Calculated properties

* Au<sub>2</sub>HgSiSe<sub>3</sub>S (#8): HSE06 computed band gap 1.20 eV
* BeZn<sub>2</sub>O<sub>3</sub> (#44): HSE06 computed band gap 3.56 eV
* lithium hafnate (Li<sub>2</sub>HfO<sub>3</sub>) (#65): DD-RSH-CAM with spin-orbit coupling computed band gap 7.48 eV
* columbite-type calcium metaniobate: HSE06 computed band gap 5.34 eV
* ilmenite-type zinc metagermanate (#148): an optimally tuned hybrid with spin-orbit coupling computed band gap 5.18 eV
* MnMgLa<sub>2</sub>O<sub>6</sub> (#14): HSE06 computed band gap 4.10 eV
* chalcopyrite cadmium tin phosphide: DD-RSH-CAM with spin-orbit coupling computed band gap 1.21 eV; vs experimental value: band gap = 1.17 eV (chalcopyrite)
* A15 V3Au (Pm-3n): r2SCAN computed band gap 0.00 eV; vs experimental value: band gap = 0 eV (A15, a metal, no gap)
* ZnAlAsSe (R3m): HSE06 computed band gap 2.47 eV
* Ag<sub>3</sub>Hf (#123): r2SCAN+D4 computed band gap 0.00 eV
* GaCo (#4): r2SCAN computed band gap 0.00 eV
* SrLaMnNbO6 (P21): HSE06 computed band gap 3.33 eV